Simulation summary

| crystal | functional | remark | Em of the Ni interstitial/interstitialcy along [10-1-1] [eV] |
|---|---|---|---|
| nickel diffusion along the (10-12)[1-210] symmetric tilt grain boundary in hexagonal close-packed ruthenium | DFT (PBEsol) | the same calculation in r2SCAN missed its lab check; may depend on the cell's width | 2.62 |